Simulation summary

r²SCAN run on Y2(CO3)2(SO4) in Fdd2 finished: total magnetic moment per atom = 0.00 μB/atom
r2SCAN+D4 run on BiCO2I3 in P4/mmm finished: total magnetic moment per atom = 0.00 μB/atom
r2SCAN+rVV10 run on MgAl3Te4I in P-3m1 finished: total magnetic moment per atom = 0.00 μB/atom
r2SCAN+D4 run on (NO2)(ClF2) in P2/m finished: total magnetic moment per atom = 0.00 μB/atom
BEEF-vdW run on PbInBr3 in R-3 finished: total magnetic moment per atom = 0.00 μB/atom
r²SCAN run on monoclinic MgWO4 finished: total magnetic moment per atom = 0.00 μB/atom
r²SCAN run on Cs2PbSe2 in C2/c finished: total magnetic moment per atom = 0.00 μB/atom
BEEF-vdW run on 1H-CaAlSi in P-6m2 finished: total magnetic moment per atom = 0.00 μB/atom
r²SCAN run on Te3S in P3_121 finished: total magnetic moment per atom = 0.00 μB/atom
optB86b-vdW run on CdS in P3m1 finished: total magnetic moment per atom = 0.00 μB/atom
r2SCAN+rVV10 run on InTe in P4/nmm finished: total magnetic moment per atom = 0.00 μB/atom
HSE run on CaNb2O6 in P-3 finished: total magnetic moment per atom = 0.00 μB/atom
r²SCAN run on V2O5 in C2 finished: total magnetic moment per atom = 0.00 μB/atom
r2SCAN+rVV10 run on LiMnAuTe2 in P3m1 finished: total magnetic moment per atom = 0.00 μB/atom
r2SCAN+rVV10 run on CaZr(BO3)2 in R-3c finished: total magnetic moment per atom = 0.00 μB/atom
r²SCAN run on Ga2(HPO3)3·4H2O in P21 finished: total magnetic moment per atom = 0.00 μB/atom
r²SCAN run on Lu4ReRu in P4/mmm finished: total magnetic moment per atom = 0.00 μB/atom
r²SCAN run on Na5As2H in Cmc2_1 finished: total magnetic moment per atom = 0.00 μB/atom
r²SCAN run on LiTi2NbIn2 in P4/mmm (remark: the magnetic order is undecided) finished: total magnetic moment per atom = 0.05 μB/atom
r²SCAN run on RbSn2(PO4)3 in R-3c finished: total magnetic moment per atom = 0.00 μB/atom
r²SCAN run on Li2AlBS4 in I-4 finished: total magnetic moment per atom = 0.00 μB/atom
r²SCAN run on Sc2InH2 in I4/mmm finished: total magnetic moment per atom = 0.00 μB/atom
r2SCAN+rVV10 run on CuHg2S2I in Cmc2_1 finished: total magnetic moment per atom = 0.00 μB/atom
GGA-PBEsol run on Pt12ZnGa3 in Im-3m finished: total magnetic moment per atom = 0.00 μB/atom
r²SCAN run on ZnIn2Se4 in I-4 finished: total magnetic moment per atom = 0.00 μB/atom
r²SCAN run on NaMoO2(PO4) in P21/c finished: total magnetic moment per atom = 0.00 μB/atom
r²SCAN run on ThTaN3 in Imma finished: total magnetic moment per atom = 0.00 μB/atom
r²SCAN run on K2SiOTe2 in Cmc21 finished: total magnetic moment per atom = 0.00 μB/atom
r²SCAN run on WSb2O6 in Pc finished: total magnetic moment per atom = 0.00 μB/atom
r2SCAN+rVV10 run on AgYOS in P4/nmm finished: total magnetic moment per atom = 0.00 μB/atom
r²SCAN run on Bi2Ti3Sb2O12 in R3 finished: total magnetic moment per atom = 0.00 μB/atom
r2SCAN+rVV10 run on TaPb in P4/mmm finished: total magnetic moment per atom = 0.00 μB/atom